DFT results

When the oxidation of the Si-Si bond in the silicon cluster model SiH$_{2}$(OH)-SiH$_{3}$ by aqueous H$_{2}$O$_{2}$/HCl (+3 explicit H2O, [preassociated etchant] = 1 M, stepwise oxidation) is calculated with PBE0-D3(BJ)/SMD//B3LYP-D4 (remark: this method missed its lab check), the Δ‡G at 25 °C (greatest increase from the reactants or any preceding local minimum) is 81.9 kJ/mol and the log10 of the pseudo-first-order Eyring rate constant per bond in s⁻¹ at 25 °C and 1 mol/L preassociated etchant is -1.6.